DFT results

crystal  symmetry  case  method  mean Fermi velocity v_F [×10⁵ m/s]
LiPdGa2  Fm-3m, #225  after r2SCAN structural relaxation  GGA-PBEsol  11.4
TiP-type ZrAs  -  after r2SCAN structural relaxation  LAK  4.91